DFT results

When P on Si's site next to Ti on Hf's site in HfSiO4 (I41/amd) is calculated with hybrid DFT (HSE06), the charge-state transition level (+1/0) referenced to the VBM is 3.36 eV, the charge-state transition level (+1/0) under the CBM is 3.88 eV, the charge-state transition level (0/−1) referenced to the VBM is 5.90 eV, the charge-state transition level (0/−1) under the CBM is 1.34 eV, the charge-state transition level (−1/−2) referenced to the VBM is 5.96 eV and the charge-state transition level (−1/−2) under the CBM is 1.28 eV.
When Ba₂SnTe₅(011) (Pnma) (outermost layer 0.5 Te (out of 2 Te), subsurface Ba, 1.5 Te (out of 2 Te) and Te) is calculated with r²SCAN+rVV10, the surface energy γ is 0.45 J m-2.
When As on Se's site in BaSe2 (C2/c) (in the growth that favours it most) is calculated with r²SCAN+rVV10 with HSE06 band edges, the formation energy E_f of the defect with charge +1 for a Fermi level at the top of the valence band is 1.35 eV, the formation energy E_f of the defect with charge 0 for a Fermi level at the top of the valence band is 1.64 eV and the formation energy E_f of the defect with charge -1 for a Fermi level at the top of the valence band is 2.78 eV.
We ran DFT (r2SCAN) on EuZnGe(0001) (P6₃/mmc) (outermost layer half a plane of Eu, subsurface ZnGe) and found that its surface energy γ is 1.07 J m-2.
When ordered Mg₀.₇₅Cd₀.₂₅Te(114) (P4̄m2) (outermost layer Mg₃CdTe₄, subsurface Mg₃CdTe₄) is calculated with r²SCAN+rVV10, the surface energy γ is 0.45 J m-2.
When a substitutional Ta impurity at the Ti site (Ta_Ti) in rhombohedral BaTiO₃ (under the most favorable growth conditions for the defect) is calculated with r²SCAN with HSE06 band edges (remark: further charges may be stable), the formation energy E_f of the defect with charge +1 for a Fermi level at the top of the valence band is -3.35 eV and the formation energy E_f of the defect with charge 0 for a Fermi level at the top of the valence band is 0.18 eV.
We ran r²SCAN with HSE06 band edges on a substitutional Cl impurity at the O site (Cl_O) in LiNb₃O₈ (Cmcm) (direct coordinates 0 0.92 0.25, Wyckoff symbol 4c) (remark: further charges may be stable) and found that its unpaired electron count at charge +1 is 0.00 and its unpaired electron count at charge 0 is 1.
We ran DFT (r2SCAN) on a dilute Ni solute in GdRu2SiC (Cmcm) (remark: it replaces Ru) and found that its enthalpy of solution at saturation is 0.02 eV and its solute misfit volume is -3.6 Å³ per solute atom.
When a missing O atom (v_O) in Ba₅Re₃O₁₅Cl (P6₃cm) (Wyckoff position 12d at (0.13, 0.39, 0.94), chemical potential limit that minimizes the defect formation energy) is calculated with r²SCAN with HSE06 band edges (remark: further charges may be stable), the energy of defect formation with the Fermi level at the gap centre is -0.73 eV.
When 2H-BaNiO₃(202̄1) (outermost layer half a plane of Ni, subsurface O, from the bulk band edges) is calculated with r²SCAN+U, the ionisation energy is 5.70 eV.
We ran DFT (r2SCAN) on LiYW₂O₈(011) (P2/c) (outermost layer half a plane of Li₂O₂, subsurface O) and found that its mean in-plane tensile surface stress is 1.3 N/m.
When Ga on Si's site in alpha-quartz SiO2 (P3221) is calculated with DFT (r2SCAN), the charge-state transition level (+1/0) referenced to the VBM is -0.18 eV and the charge-state transition level (0/−1) referenced to the VBM is 0.79 eV.